Simulation summary

| Crystal | Symmetry | Functional | Result |
|---|---|---|---|
| La$_2$Sb | I4/mmm | PBEsol+SOC | D(E) averaged from about 0.2 eV below to about 0.2 eV above E$_F$ 1.407 states/eV per atom |
| LuFeZn$_4$ | F$\bar{4}$3m | DFT-PBEsol | D(E) averaged from about 0.2 eV below to about 0.2 eV above E$_F$ 0.582 states/eV per atom; spin polarization near E$_F$ -93.31 %; Voigt–Reuss–Hill shear modulus 64.18 GPa; E$_{VRH}$ 161.8 GPa; C11 191.2 GPa; C12 73.33 GPa |